First-principles data

Calculations on a neutral oxygen interstitial defect in SnSi₅ [P2/m, monoclinic] (Sn-rich limit, 24-atom supercell) with DFT (PBE) (remark: doubtful) yield a formation energy of -3.12 eV. Calculations on the (001) surface of B20 MnSi [P213] (8.9 Å film) with DFT (PBEsol) yield a mean nearest-neighbor separation of 2.310 Å, a film thickness (nucleus to nucleus) of 7.542 Å and a minimum interatomic distance of 2.273 Å. Calculations on the (100) face of orthorhombic ZnGeN₂ (8.2 Å thick layer) with PBEsol+D3 yield an EA of 4.45 eV. With PET-OMat-S+D3(BJ) (machine-learned potential), we obtain for In substituting for Mo (site 3 of 4) in Mo4S5Se3 [P3m1] (1 in 12) a ΔE_sub of 4.25 eV. Calculations on PtZrSi₂ [Pmn2₁, orthorhombic] with PET-OMat-S (machine-learned potential) yield a formation energy from the elements of -0.71 eV atom⁻¹. With PBE+SOC, we obtain for YP [Fm3̄m, cubic] a near-Fermi-level density of states (DOS, window half-width ≈ 0.2 eV) of 0.107 states/eV per atom. Calculations on substitutional lanthanum on the barium site in orthorhombic BaH₂ (site fraction 1/8) with PBEsol+D3(BJ) (remark: doubtful) yield a total spin moment per cell of 0.340 μ_B and a maximum local spin moment of 0.025 μ_B. With DFT-LDA, we obtain for substitutional sulfur on the phosphorus site in CuCaP [P6₃/mmc, hexagonal] (site fraction 1/8) (remark: doubtful: it includes the strain energy of another functional's geometry) a ΔE_sub of -0.35 eV.